regular O atom near the interface of Al2O3 on As-terminated In0.5Ga0.5As(001), 1.5 Å into the amorphous Al2O3 from interface 1, the upper As-terminated (001) face of In0.5Ga0.5As against Al2O3, total charge +1, reaction: H in a bond of the channel → H on the interface's O by DFT-r2SCAN (remark: one path at one site in one model; an end point may not be fully relaxed; more than one step, with one saddle converged; the path dips below its start; the reactants have a lower arrangement; only H's modes are counted; not checked against measurements) → zero-point energy correction to the forward activation energy, with hydrogen -0.068 eV, zero-point energy of the transition state minus that of the reactant state, with deuterium -0.048 eV, ΔE_ZPE,rev (H) -0.174 eV, change in reverse barrier height due to zero-point energy, D case -0.123 eV, ZPE(final state) − ZPE(initial state), H isotope 0.106 eV, ΔZPE of reaction for D 0.075 eV
near-interfacial V_O in an amorphous La₂O₃/SiO₂ bilayer, both layers amorphous, 0.3 Å into the amorphous SiO2 from interface 1, total charge 0, reaction: the O vacancy + H2 → 2 H on its cations by DFT-r2SCAN (remark: one path at one site in one model; the H2 is bound to the site; the start is hardly a minimum; only H's modes are counted, with one too many at the saddle; not checked against measurements) → zero-point energy correction to the forward activation energy, with hydrogen -0.013 eV, zero-point energy of the transition state minus that of the reactant state, with deuterium -0.009 eV, ΔE_ZPE,rev (H) -0.006 eV, change in reverse barrier height due to zero-point energy, D case -0.004 eV, ZPE(final state) − ZPE(initial state), H isotope -0.007 eV, ΔZPE of reaction for D -0.005 eV